The band of the antisymmetric deformation of CH3 bonded to Si (6 modes per cell) at the reacting site before the step O-SiMe3* + AlMe3 → O-AlMe2* + SiMe4 (earlier: SiMe3(NMe2) binds at O-H and loses NMe2 as HNMe2) on OH-terminated α-cristobalite SiO2(101) with 4.9 single Si-OH groups per nm² (1.6 nm² cell) was studied in r2SCAN+rVV10 (remark: such values missed their lab check in r2SCAN+rVV10), where its harmonic wavenumber (intensity-weighted mean) equals 1455 cm-1 and its harmonic wavenumber with D in place of H equals 1049 cm-1.